Computed values

With MS0, we obtain for a (11-20) slab of trigonal MgCd<sub>2</sub>Se<sub>3</sub> (P-3m1) (7.9 Å film) a surface energy of 0.49 J/m2.
Calculations on a (0 1 0) slab of monoclinic Ir<sub>2</sub>MnTe<sub>6</sub> (C2/m) (5.9 Å film) with DFT-r2SCAN yield a surface energy of 0.80 J/m2.
Calculations on the (11-20) surface of InGa2AlP4 (P3m1) (3.9 Å film) with DFT-PBEsol yield a surface energy of 0.63 J/m2.
With DFT-r2SCAN, we obtain for the (001) surface of IrB (Pnma) (8.1 Å film) (remark: doubtful: it includes the strain energy of another functional's geometry) a surface energy of 2.48 J/m2.
With PET-OMat-S (machine-learned potential), we obtain for a (1 1 0) slab of tetragonal NbNi<sub>2</sub>Zn<sub>3</sub> (P4/mmm) (8.1 Å film) a surface energy of 1.58 J/m2.
With r2SCAN+D3(BJ)-ATM, we obtain for a (11-20) slab of hexagonal MgV<sub>4</sub>GaC<sub>2</sub> (P-6m2) (5.8 Å film) a surface energy of 2.89 J/m2.
Calculations on the (010) surface of GaAl3P2Sb2 (Cm) (8.2 Å film) with SevenNet-l3i5+D3(BJ) (machine-learned potential) yield a surface energy of 0.82 J/m2.
With DFT-r2SCAN, we obtain for the (110) surface of ScNi5Al4 (P4/mmm) (4.1 Å film) a surface energy of 1.64 J/m2.